First-principles data

AuCoBa2N2 (Pmmm) | PET-OMat-S (machine-learned potential) | modulus of rigidity (Hill average) 32.41 GPa | Young's modulus (Voigt–Reuss–Hill average) 85.69 GPa | max. Γ phonon freq. (computed cell) 699.8 cm-1 | Hill-averaged Poisson ratio 0.322 | speed of sound (longitudinal, polycrystalline) 4.058 km/s | polycrystalline shear wave velocity 2.079 km/s
PdFe (Pmma) | mBEEF | calculated band-gap energy 0.00 eV
PbHgBeSe4 (Aem2) | PBEsol | V/N 26.1 A^3/atom
MgPb3Se4 (R-3m) | HSE06 | calculated band-gap energy 0.76 eV
B2 MnPd (Pm-3m), -1% biaxial strain in the (111) plane | WC (remark: not the ground state; doubtful) | average band velocity magnitude at E_F 4.879 10⁵ m/s
MoHf3C2N2 (R-3m) | PET-OMat-S (machine-learned potential) | V/N 11.6 A^3/atom
Hg4KRbCs6P4 (Cm), using the Cs6RbKAu4P4 cell parameters | LDA | density of states N(E) averaged over approximately E_F ± 0.4 eV 0.349 states/eV per atom
Hf2Mn2CSi2 (I4/mmm), ferromagnetic | r2SCAN | magnetic moment 0.39 μB/atom
Pb2Cd3SeTe4 (Cm) | v2-sregTM | calculated lowest direct bandgap 1.467 eV
SrPbHgO2Cl2 (Cm) | HSE06 | V/N 22.3 A^3/atom
Nb3S2Te4 (P3m1) | HSE06 (remark: doubtful: it includes the strain energy of another functional's geometry) | formation enthalpy -0.69 eV atom⁻¹
AlAgPtRu (F-43m) | LDA (VWN) | density of states N(E) averaged over approximately E_F ± 0.2 eV 1.255 states/eV per atom | average band velocity magnitude at E_F 2.252 10⁵ m/s | spin polarization P close to the Fermi level -11.03 % | maximum spin magnetic moment on a single atom 0.349 Bohr magnetons